| Compound | Theory | Remark | Result |
|---|---|---|---|
| P63/mmc NbSe2(0001) on P42/nmc ZrO2(001) | r2SCAN+rVV10 with HSE06 band edges | this method failed a lab check: a barrier's change between two metals on one substrate | electron barrier 2.72 eV; hole barrier 2.97 eV |
| Ir (001) on top of CaZrO3 (001) | r2SCAN+rVV10 with HSE06 band edges | - | electron barrier 2.51 eV |